Computed values

According to harmonic transition-state theory on rev-vdW-DF2, dissociation of adsorbed cyclo[C(CHCH2)CHCHCHCHCH] into cyclo[C(CHCH)CHCHCHCHCH]* and H* on Ru(10-15) (remark: this method missed its lab check on barriers) has a log₁₀ of the forward rate constant kf (s⁻¹) at 200 °C of 8.2, a log₁₀ of the forward rate constant kf (s⁻¹) at 300 °C of 8.9, a log₁₀ of the forward rate constant kf (s⁻¹) at 400 °C of 9.5, a log10 of the backward rate constant in site⁻¹ s⁻¹ at 300 °C and unit coverages of 6.8 and a log₁₀ of the surface reaction probability per collision from the gas phase at 300 °C of 0.0.